First-principles data

Within r²SCAN+rVV10, a freestanding HfO2 membrane with (001) faces and 6 cation layers, derived from the monoclinic P21/c polymorph (with 1 × (3 O → 2 N) substitution on each surface per 26 Å² cell) (remark: not checked against measurements) is found to have an average net cation charge from Bader analysis in cation layer 1 from the surface, mean of both surfaces of 2.47 e, an average net cation charge from Bader analysis in cation layer 2 from the surface, mean of both surfaces of 2.56 e and an average net cation charge from Bader analysis in cation layer 3 from the surface, mean of both surfaces of 2.66 e.